Calculated properties

crystal & case & functional & remark & result \\
\hline
clean (0001) facet of Ru & reaction [C4H9S]* + Hf(NMe2)4 → NMe2* + [C4H9S]Hf(NMe2)3 (Hf(NMe2)4 = tetrakis(dimethylamido)hafnium) at a full inhibitor layer of butanethiol (bound by BuSH → C4H9S* + ½ H2; 5.7 per nm²), less one molecule per cell,, 1.57 nm² cell & optB88-vdW//r2SCAN+rVV10 & not checked against measurements; from a constrained structure, not a true saddle & transition-state energy (relative to the separated reactants) 3.97 eV; activation barrier (from the adsorbed state) 4.90 eV \\
amorphous HfO$_{2}$ surface with an OH density of 6.7 nm⁻² & reaction O-H* + Ru(EtCp)2 → O-Ru(EtCp)* + EtCpH (Ru(EtCp)2 = bis(ethylcyclopentadienyl)ruthenium) at a full inhibitor layer of 3-hexyne (bound by hexyne + H* → C6H11*; 2.5 per nm²), 1.19 nm² cell & optB88-vdW//r2SCAN+rVV10 & not checked against measurements; from a constrained structure, not a true saddle; one patch of a glass that a learned potential made & transition-state energy (relative to the separated reactants) 1.60 eV; activation barrier (from the adsorbed state) 2.58 eV; shift of the transition-state energy by the inhibitor (inhibited less uninhibited surface, each at its best site) 1.20 eV \\
hydroxylated α-cristobalite SiO$_{2}$(101) (4.9 single silanols/nm²) & reaction O-[C3H9Si]* + Ru(EtCp)2 → O-Ru(EtCp)* + [C3H9Si]EtCp (Ru(EtCp)2 = bis(ethylcyclopentadienyl)ruthenium) at a full inhibitor layer of (dimethylamino)trimethylsilane (bound by SiMe3(NMe2) + H* → SiC3H9* + C2H7N; 2.5 per nm²), 1.63 nm² cell & optB88-vdW//r2SCAN+rVV10 & not checked against measurements; from a constrained structure, not a true saddle & transition-state energy (relative to the separated reactants) 4.26 eV; activation barrier (from the adsorbed state) 5.09 eV \\
clean (110) facet of W & reaction C7H5O* + H2O → benzaldehyde + OH* at a full inhibitor layer of benzaldehyde (bound by benzaldehyde → C7H5O* + ½ H2; 2.0 per nm²), 1.48 nm² cell & rev-vdW-DF2//r2SCAN+rVV10 & r2SCAN+rVV10 missed its lab check on layers' densities and losses & transition-state energy (relative to the separated reactants) 0.04 eV; reaction energy (from the separated reactants to the adsorbed products) -1.25 eV; reaction energy (from the separated reactants to the separated products) 3.07 eV; reaction energy (from the separated reactants to the separated products, with the surface annealed) 2.75 eV; desorption energy of the gaseous product 4.32 eV \\
NH$_{2}$/NH-terminated amorphous Si$_{3}$N$_{4}$ (4.3 NH$_{2}$/nm², 4.3 NH/nm²) & reaction N-H* + Hf(NO3)4 → N-Hf(NO3)3* + HNO3 at a full inhibitor layer of acetylacetone (enol) (bound by Hacac + NH2* → C5H7O2* + NH3; 3.4 per nm²), 1.16 nm² cell & rev-vdW-DF2//r2SCAN+rVV10 & not checked against measurements; from a constrained structure, not a true saddle; its edge-sharing tetrahedra may be unusually reactive; one patch of a glass that a learned potential made; the slab has a lower form & transition-state energy (relative to the separated reactants) 3.94 eV; activation barrier (from the adsorbed state) 5.39 eV; shift of the transition-state energy by the inhibitor (inhibited less uninhibited surface, each at its best site) 4.51 eV \\
amorphous Al$_{2}$O$_{3}$ surface with an OH density of 7.2 nm⁻² & reaction O-H* + Mo(NMe2)4 → O-Mo(NMe2)3* + HNMe2 (Mo(NMe2)4 = tetrakis(dimethylamido)molybdenum) at a full inhibitor layer of aniline (bound by aniline + OH* → C6H6N* + H2O; 4.5 per nm²), less one molecule per cell,, 1.11 nm² cell & optB88-vdW//r2SCAN+rVV10 & not checked against measurements; from a constrained structure, not a true saddle; one patch of a glass that a learned potential made; the slab has a lower form & transition-state energy (relative to the separated reactants) 4.35 eV; activation barrier (from the adsorbed state) 5.29 eV; shift of the transition-state energy by the inhibitor (inhibited less uninhibited surface, each at its best site) 5.59 eV \\